DFT results

When rhombohedral CaYTeSe (space group R3m) is calculated with LDA, the formation enthalpy is -1.78 eV atom⁻¹. When monoclinic Sn2OF2 (space group C2/m) is calculated with r2SCAN+rVV10, the formation enthalpy is -2.04 eV atom⁻¹. When monoclinic BaCoSO (space group P21/m) is calculated with rev-vdW-DF2 (remark: doubtful: it includes the strain energy of another functional's geometry), the formation enthalpy is -1.64 eV atom⁻¹. When rhombohedral Ba2AuSb (space group R-3m) is calculated with PBEsol, the formation enthalpy is -0.93 eV atom⁻¹. When rhombohedral Te2As2S (space group R-3m) is calculated with LDA, the formation enthalpy is -0.12 eV atom⁻¹. We ran r2SCAN+D3(BJ)-ATM on monoclinic GeZr2O6 (space group Cm) (remark: doubtful: it includes the strain energy of another functional's geometry) and found that its formation enthalpy is -2.94 eV atom⁻¹. When NaBiS2 (space group R-3m) is calculated with PBEsol, the formation enthalpy is -0.55 eV atom⁻¹. We ran BLYP on orthorhombic Tl2H2I3Br (space group Fmm2) (remark: doubtful: it includes the strain energy of another functional's geometry) and found that its formation enthalpy is -0.40 eV atom⁻¹.